Calculated properties

Task: estimate the r2SCAN meta-GGA result for Nb₆RuIr₅ [C2/m].
Answer: principal component of the electric field gradient at the ruthenium site 6.53 ×10²¹ V/m², η_Q(Ru) 0.07, magnitude of C_Q(Ru) 72.7 MHz and highest nuclear quadrupole resonance frequency of ruthenium 21.8 MHz